DFT results

Crystal	Space group	System	experiment	Theory	Remark	Result
orthorhombic TcSb2	#58	-	-	PBEsol	-	density 8.67 g/cm³; energy above competing phases 123 meV/atom; states at Fermi level 0.79 per eV per atom
tetragonal RuIrGa2	#123	-	-	r2SCAN	-	density 13.20 g/cm³; energy above competing phases 17 meV/atom; cohesive energy 5.20 eV/atom; states at Fermi level 0.26 per eV per atom
monoclinic Mg4RuBr4Cl6	#12	-	-	HSE06	-	computed least direct gap 3.36 eV; computed band gap with spin-orbit coupling 3.11 eV
trigonal La5Au2Bi3Sb2	#164	-	-	r2SCAN+rVV10	-	shear modulus 34 GPa; Young's modulus 86 GPa
tetragonal V2O5	#85	-	V2O5 (orthorhombic, Pmmn): cohesive energy = 3802 kJ/mol (atomization energy at 0 K); V2O5 (shcherbinaite, Pmmn): density = 3.36 g/cm³ (synthetic)	r2SCAN+rVV10	-	density 3.58 g/cm³; energy above competing phases -63 meV/atom; cohesive energy 5.95 eV/atom
Zn7In2Te9	R3m	interstitial H	-	r2SCAN	-	binding energy of one added H atom -0.67 eV; volume that one added H atom takes up 11.7 Å³; change of the cell's net moment with one H atom added 0.00 μB
orthorhombic Ge2Te2Se (130) surface	#36	-	-	r2SCAN+rVV10	perhaps lowered by a distortion	surface energy 0.33 J/m²
Ba3CdFe4(SO4)8	P1	-	-	r2SCAN+U	-	density 3.88 g/cm³; energy above competing phases 36 meV/atom
Li4Sr3CaGa3AlN8	Pm	-	-	r2SCAN+U ΔSCF, scaled to measurement	-	estimated energy of Ce³⁺'s lowest 4f-5d absorption 2.25 eV
rhombohedral KNbO2	#166	-	-	r2SCAN	-	magnetic moment 0.00 μB per atom
monoclinic Li2VO3(OH)	#4	-	-	r2SCAN+rVV10	-	volume 10.5 Å³ per atom
MnGa2O4	Fd-3m	(100) surface, slab: large	-	learned potential, on a structure that it relaxed and DFT didn't	-	adsorption energy of CO by a learned potential, on a structure that it relaxed and DFT didn't -0.48 eV
rhombohedral Cd(OH)Cl	#160	-	-	r2SCAN+rVV10	-	bulk modulus 50 GPa
orthorhombic WCd7As16 (011) surface	#23	-	-	r2SCAN+rVV10	-	surface energy 0.56 J/m²
rhombohedral Nb8Ga3C7	#166	-	-	r2SCAN	-	formation energy -0.55 eV per atom
monoclinic GdCuHg6Cd8Te8Se8	#6	-	-	r2SCAN+rVV10	the magnetic order is undecided	magnetic moment 0.22 μB per atom